r2SCAN shifted to the HSE06 gap run on monoclinic NH₄ScAs₂O₇ (space group P2₁/c, monoclinic) finished: static refractive index n(0) = 1.66, electronic dielectric constant = 2.77, n at 589 nm = 1.68, static electronic birefringence = 0.029, optical anisotropy Δn (589 nm) = 0.031, Abbe number Vd = 49
r2SCAN+rVV10 shifted to the HSE06 gap run on trigonal Ba₃PoSe₂ (space group P3̄m1, trigonal) finished: static refractive index n(0) = 2.31, electronic dielectric constant = 5.33, n at 589 nm = 2.51, static electronic birefringence = 0.006, optical anisotropy Δn (589 nm) = 0.017, optical absorption edge at 1 μm⁻¹ (direct transitions only) = 2.48 eV
r2SCAN+rVV10 shifted to the HSE06 gap run on Pb2AuI7 (space group P-1) finished: static refractive index n(0) = 2.81, electronic dielectric constant = 7.87, n at 589 nm = 2.92, static electronic birefringence = 0.832, optical anisotropy Δn (589 nm) = 1.099, optical absorption edge at 1 μm⁻¹ (direct transitions only) = 1.53 eV
r2SCAN+rVV10 shifted to the HSE06 gap run on KGdSiS4 (space group P21) finished: static refractive index n(0) = 2.15, electronic dielectric constant = 4.62, n at 589 nm = 2.23, static electronic birefringence = 0.080, optical anisotropy Δn (589 nm) = 0.096, Abbe number Vd = 21